First-principles data

r2SCAN+rVV10 and r2SCAN predicts that BaSrZnP2 in Cmc21, no. 36 has a largest squared electromechanical coupling factor for thickness-shear vibration of 27.0 %, a maximum e31,f of 1.74 C/m2 and a maximum piezoelectric energy-harvesting figure of merit (FOM) of 15.4 GPa.
r2SCAN+rVV10 and r2SCAN predicts that Cd3BeTe4 in P-43m, no. 215 has a largest squared electromechanical coupling factor for thickness-shear vibration of 0.1 %, a maximum e31,f of 0.06 C/m2 and a maximum piezoelectric energy-harvesting figure of merit (FOM) of 0 GPa.
r²SCAN gives SrLaInO4 in Pca21, no. 29 a largest squared electromechanical coupling factor for thickness-shear vibration of 0.4 %, a maximum e31,f of 0.44 C/m2 and a maximum piezoelectric energy-harvesting figure of merit (FOM) of 1.2 GPa.
r²SCAN gives Ge2ON2 in Imm2, no. 44 a largest squared electromechanical coupling factor for thickness-shear vibration of 5.2 %, a maximum e31,f of 0.38 C/m2 and a maximum piezoelectric energy-harvesting figure of merit (FOM) of 2.4 GPa.
r2SCAN+U and HSE06 gives Lu2V2O7 in P1, no. 1 a largest squared electromechanical coupling factor for thickness-shear vibration of 3.7 %, a maximum e31,f of 1.48 C/m2 and a maximum piezoelectric energy-harvesting figure of merit (FOM) of 4.8 GPa.
r2SCAN+rVV10 and r2SCAN gives MgIn2SnAs4 in I-42m, no. 121 a largest squared electromechanical coupling factor for thickness-shear vibration of 0.0 %, a maximum e31,f of 0.01 C/m2 and a maximum piezoelectric energy-harvesting figure of merit (FOM) of 0 GPa.
r²SCAN gives SrGe2P2 in P42mc, no. 105 a largest squared electromechanical coupling factor for thickness-shear vibration of 0.4 %, a maximum e31,f of 0.18 C/m2 and a maximum piezoelectric energy-harvesting figure of merit (FOM) of 0.18 GPa.
r²SCAN predicts that MgCdZn2S4 in I-42m, no. 121 has a largest squared electromechanical coupling factor for thickness-shear vibration of 2.6 %, a maximum e31,f of 0.26 C/m2 and a maximum piezoelectric energy-harvesting figure of merit (FOM) of 1.0 GPa.
r²SCAN predicts that gallium monoxide in P41212, no. 92 has a largest squared electromechanical coupling factor for thickness-shear vibration of 0.2 %, a maximum e31,f of 0.12 C/m2 and a maximum piezoelectric energy-harvesting figure of merit (FOM) of 0.2 GPa.
r²SCAN predicts that Ta2Co2GaSb in I-42d has a largest squared electromechanical coupling factor for thickness-shear vibration of 2.0 %, a maximum e31,f of 0.85 C/m2 and a maximum piezoelectric energy-harvesting figure of merit (FOM) of 2.8 GPa.
r2SCAN+rVV10 and r2SCAN predicts that BaAs2 in Pc, no. 7 has a largest squared electromechanical coupling factor for thickness-shear vibration of 1.6 %, a maximum e31,f of 0.33 C/m2 and a maximum piezoelectric energy-harvesting figure of merit (FOM) of 0.57 GPa.
r²SCAN predicts that BaCu2SiSeS3 in P1, no. 1 has a largest squared electromechanical coupling factor for thickness-shear vibration of 12.3 %, a maximum e31,f of 0.64 C/m2 and a maximum piezoelectric energy-harvesting figure of merit (FOM) of 4.4 GPa.